[PBE] SnC (P63mc), neutral Li interstitial, 48-atom cell, Sn-rich (remark: doubtful: it includes the strain energy of another functional's geometry): energy of formation = 1.10 eV
[PBEsol] GeSi3O8 (C2): conduction-band effective mass = 0.60 m_0